{"formula": "AlSb/Al0.625Ga0.375Sb heterojunction, coherently strained to (001)-oriented InAs", "xc": "HSE06+SOC", "conduction-band edge of Al0.625Ga0.375Sb above that of AlSb [eV]": 0.0364, "valence-band edge of AlSb above that of Al0.625Ga0.375Sb [eV]": -0.174, "calculated bandgap of AlSb [eV]": 1.42, "calculated bandgap of Al0.625Ga0.375Sb [eV]": 1.28}
{"formula": "K0.5Ag0.5Ta0.5Nb0.5O3/PbTiO3 on K0.5Ag0.5Ta0.5Nb0.5O3(001)", "xc": "a dielectric-dependent hybrid+SOC", "remark": "this method failed a lab check: barrier for electrons", "conduction-band edge of PbTiO3 above that of K0.5Ag0.5Ta0.5Nb0.5O3 [eV]": 0.129}
{"formula": "InAs/In0.125Ga0.875As heterojunction, coherently strained to (001)-oriented InP", "xc": "HSE06+SOC", "conduction-band edge of In0.125Ga0.875As above that of InAs [eV]": 0.288, "valence-band edge of InAs above that of In0.125Ga0.875As [eV]": 0.00973, "calculated bandgap of InAs [eV]": 0.319, "calculated bandgap of In0.125Ga0.875As [eV]": 0.616}
{"formula": "GaAs0.125P0.625Sb0.25/GaAs heterojunction, coherently strained to (110)-oriented GaAs", "xc": "HSE06+SOC", "conduction-band edge of GaAs above that of GaAs0.125P0.625Sb0.25 [eV]": -0.336, "valence-band edge of GaAs0.125P0.625Sb0.25 above that of GaAs [eV]": 0.0920, "calculated bandgap of GaAs0.125P0.625Sb0.25 [eV]": 1.55, "calculated bandgap of GaAs [eV]": 1.30}
{"formula": "SrHfO3/LaScO3 heterojunction, coherently strained to (001)-oriented PbHfO3", "xc": "a dielectric-dependent hybrid+SOC", "remark": "this method failed a lab check: barrier for electrons", "conduction-band edge of LaScO3 above that of SrHfO3 [eV]": 0.182}
{"formula": "β-Al0.25In0.25Ga1.5O3/β-Al1.25In0.5Ga0.25O3 heterojunction, coherently strained to (001)-oriented β-Ga2O3", "xc": "a dielectric-dependent hybrid+SOC", "conduction-band edge of β-Al1.25In0.5Ga0.25O3 above that of β-Al0.25In0.25Ga1.5O3 [eV]": 0.441, "calculated bandgap of β-Al0.25In0.25Ga1.5O3 [eV]": 5.04, "calculated bandgap of β-Al1.25In0.5Ga0.25O3 [eV]": 5.60}
{"formula": "Cd0.5625Mg0.4375Se0.6875Te0.3125/In0.1875Al0.8125As0.375Sb0.625 heterojunction, coherently strained to (110)-oriented GaSb", "xc": "HSE06+SOC", "remark": "this method failed a lab check: barrier for electrons", "conduction-band edge of In0.1875Al0.8125As0.375Sb0.625 above that of Cd0.5625Mg0.4375Se0.6875Te0.3125 [eV]": 0.705}
{"formula": "InAs/In0.5Al0.5As on InAs(001)", "xc": "HSE06+SOC", "conduction-band edge of In0.5Al0.5As above that of InAs [eV]": 0.621, "valence-band edge of InAs above that of In0.5Al0.5As [eV]": 0.107, "calculated bandgap of InAs [eV]": 0.300, "calculated bandgap of In0.5Al0.5As [eV]": 1.03}
{"formula": "CdS0.5625Te0.4375/Hg0.5625Cd0.4375S0.75Te0.25 heterojunction, coherently strained to (001)-oriented GaSb", "xc": "HSE06+SOC", "conduction-band edge of Hg0.5625Cd0.4375S0.75Te0.25 above that of CdS0.5625Te0.4375 [eV]": -0.710, "valence-band edge of CdS0.5625Te0.4375 above that of Hg0.5625Cd0.4375S0.75Te0.25 [eV]": -0.0154, "calculated bandgap of CdS0.5625Te0.4375 [eV]": 1.31, "calculated bandgap of Hg0.5625Cd0.4375S0.75Te0.25 [eV]": 0.583}
{"formula": "Ge/GaAs heterojunction, coherently strained to (110)-oriented MgS", "xc": "HSE06+SOC", "remark": "this method failed a lab check: barrier for electrons", "conduction-band edge of GaAs above that of Ge [eV]": 0.0151, "measured": "the interface of GaAs with Ge: conduction band offset 0.15 eV (in size, p-Ge on n- or p-GaAs, current-voltage)"}
{"formula": "Si0.5625Ge0.4375/Si0.9375Ge0.0625 on Si0.625Ge0.375(001)", "xc": "HSE06+SOC", "conduction-band edge of Si0.9375Ge0.0625 above that of Si0.5625Ge0.4375 [eV]": -0.334, "valence-band edge of Si0.5625Ge0.4375 above that of Si0.9375Ge0.0625 [eV]": 0.236, "calculated bandgap of Si0.5625Ge0.4375 [eV]": 0.991, "calculated bandgap of Si0.9375Ge0.0625 [eV]": 0.892}
{"formula": "InSb/InAs0.25Sb0.75 heterojunction, coherently strained to (001)-oriented InAs0.25Sb0.75", "xc": "HSE06+SOC", "remark": "a layer has next to no gap", "conduction-band edge of InAs0.25Sb0.75 above that of InSb [eV]": -0.317, "valence-band edge of InSb above that of InAs0.25Sb0.75 [eV]": 0.160, "calculated bandgap of InSb [eV]": 0.106, "calculated bandgap of InAs0.25Sb0.75 [eV]": -0.0507}
{"formula": "GaP/GaAs0.4375P0.5625 heterojunction, coherently strained to (001)-oriented GaP", "xc": "HSE06+SOC", "conduction-band edge of GaAs0.4375P0.5625 above that of GaP [eV]": -0.0104, "valence-band edge of GaP above that of GaAs0.4375P0.5625 [eV]": -0.356, "calculated bandgap of GaP [eV]": 2.22, "calculated bandgap of GaAs0.4375P0.5625 [eV]": 1.85}
{"formula": "In0.1875Ga0.8125As/In0.1875Al0.1875Ga0.625As on GaAs(001)", "xc": "HSE06+SOC", "conduction-band edge of In0.1875Al0.1875Ga0.625As above that of In0.1875Ga0.8125As [eV]": 0.199, "valence-band edge of In0.1875Ga0.8125As above that of In0.1875Al0.1875Ga0.625As [eV]": 0.102, "calculated bandgap of In0.1875Ga0.8125As [eV]": 1.03, "calculated bandgap of In0.1875Al0.1875Ga0.625As [eV]": 1.34}
{"formula": "In0.5Ga0.5As/In0.9375Al0.0625P heterojunction, coherently strained to (001)-oriented InP", "xc": "HSE06+SOC", "conduction-band edge of In0.9375Al0.0625P above that of In0.5Ga0.5As [eV]": 0.379, "valence-band edge of In0.5Ga0.5As above that of In0.9375Al0.0625P [eV]": 0.452, "calculated bandgap of In0.5Ga0.5As [eV]": 0.652, "calculated bandgap of In0.9375Al0.0625P [eV]": 1.48}
{"formula": "InAs0.125P0.5625Sb0.3125/InAs0.25P0.4375Sb0.3125 heterojunction, coherently strained to (001)-oriented InAs0.1875P0.5Sb0.3125", "xc": "HSE06+SOC", "conduction-band edge of InAs0.25P0.4375Sb0.3125 above that of InAs0.125P0.5625Sb0.3125 [eV]": -0.0379, "valence-band edge of InAs0.125P0.5625Sb0.3125 above that of InAs0.25P0.4375Sb0.3125 [eV]": -0.0375}
{"formula": "Si0.03125Ge0.96875/Si0.3125Ge0.59375Sn0.09375 heterojunction, coherently strained to (001)-oriented Si0.03125Ge0.96875", "xc": "HSE06+SOC", "conduction-band edge of Si0.3125Ge0.59375Sn0.09375 above that of Si0.03125Ge0.96875 [eV]": 0.0183, "valence-band edge of Si0.03125Ge0.96875 above that of Si0.3125Ge0.59375Sn0.09375 [eV]": 0.0769, "calculated bandgap of Si0.03125Ge0.96875 [eV]": 0.746, "calculated bandgap of Si0.3125Ge0.59375Sn0.09375 [eV]": 0.841}
{"formula": "SrHfO3/SrZr0.75Hf0.25O3 on Ca0.5Pb0.5HfO3(001)", "xc": "a dielectric-dependent hybrid+SOC", "remark": "this method failed a lab check: barrier for electrons", "conduction-band edge of SrZr0.75Hf0.25O3 above that of SrHfO3 [eV]": -0.409}
{"formula": "In0.125Ga0.875P/Al0.8125Ga0.1875As0.125P0.875 heterojunction, coherently strained to (001)-oriented GaP", "xc": "HSE06+SOC", "conduction-band edge of Al0.8125Ga0.1875As0.125P0.875 above that of In0.125Ga0.875P [eV]": -0.442, "valence-band edge of In0.125Ga0.875P above that of Al0.8125Ga0.1875As0.125P0.875 [eV]": 0.423, "calculated bandgap of In0.125Ga0.875P [eV]": 2.11, "calculated bandgap of Al0.8125Ga0.1875As0.125P0.875 [eV]": 2.09}
{"formula": "GaAs0.6875P0.3125/Hg0.1875Zn0.375Mg0.4375S heterojunction, coherently strained to (110)-oriented Ge", "xc": "HSE06+SOC", "remark": "this method failed a lab check: barrier for electrons", "conduction-band edge of Hg0.1875Zn0.375Mg0.4375S above that of GaAs0.6875P0.3125 [eV]": -0.233}
{"formula": "Zn0.375Cd0.625Se/Zn0.25Cd0.4375Mg0.3125S0.6875Se0.125Te0.1875 heterojunction, coherently strained to (001)-oriented InP", "xc": "HSE06+SOC", "conduction-band edge of Zn0.25Cd0.4375Mg0.3125S0.6875Se0.125Te0.1875 above that of Zn0.375Cd0.625Se [eV]": 0.368, "valence-band edge of Zn0.375Cd0.625Se above that of Zn0.25Cd0.4375Mg0.3125S0.6875Se0.125Te0.1875 [eV]": 0.116, "calculated bandgap of Zn0.375Cd0.625Se [eV]": 1.62, "calculated bandgap of Zn0.25Cd0.4375Mg0.3125S0.6875Se0.125Te0.1875 [eV]": 2.10}
{"formula": "In0.375Ga0.625As/GaAs0.6875P0.3125 heterojunction, coherently strained to (110)-oriented GaAs", "xc": "HSE06+SOC", "conduction-band edge of GaAs0.6875P0.3125 above that of In0.375Ga0.625As [eV]": 0.337, "valence-band edge of In0.375Ga0.625As above that of GaAs0.6875P0.3125 [eV]": 0.297, "calculated bandgap of In0.375Ga0.625As [eV]": 0.871, "calculated bandgap of GaAs0.6875P0.3125 [eV]": 1.50}
{"formula": "CdS0.375Se0.625/Hg0.375Mg0.625S heterojunction, coherently strained to (110)-oriented InP", "xc": "HSE06+SOC", "conduction-band edge of Hg0.375Mg0.625S above that of CdS0.375Se0.625 [eV]": 0.0837, "valence-band edge of CdS0.375Se0.625 above that of Hg0.375Mg0.625S [eV]": 0.536, "calculated bandgap of CdS0.375Se0.625 [eV]": 1.56, "calculated bandgap of Hg0.375Mg0.625S [eV]": 2.18}
{"formula": "In0.75Al0.25As/InAs0.6875P0.3125 heterojunction, coherently strained to (001)-oriented In0.75Al0.25As", "xc": "HSE06+SOC", "conduction-band edge of InAs0.6875P0.3125 above that of In0.75Al0.25As [eV]": -0.193, "valence-band edge of In0.75Al0.25As above that of InAs0.6875P0.3125 [eV]": -0.0469, "calculated bandgap of In0.75Al0.25As [eV]": 0.851, "calculated bandgap of InAs0.6875P0.3125 [eV]": 0.612}